{"compound": "ordered Pd₃Te₀.₅Se₃.₅", "space_group": "Cm", "method": "HSE06+D3(BJ)", "remark": "doubtful: it includes the strain energy of another functional's geometry", "energy of mixing from Pd3Te4 and Pd3Se4 in the R-3m structure [meV/atom]": 4.345}